First-principles data

1. elementary step CH₃NH₂* → CH₃* + NH₂* on RuAl(110) with mixed Al/Ru termination: rev-vdW-DF2 (remark: not checked against measurements) ΔE_rxn (species adsorbed separately) -0.18 eV
2. reaction Ta(Cp)* → Ta(cyclo[CCHCHCHCH])* + H* on Si-terminated TaSi2(10-12) precovered with 11.8 Si per nm², A = 1.53 nm²: RPBE//rev-vdW-DF2 (remark: this method puts whole depositions too far uphill) ΔE_rxn (species adsorbed separately) 0.40 eV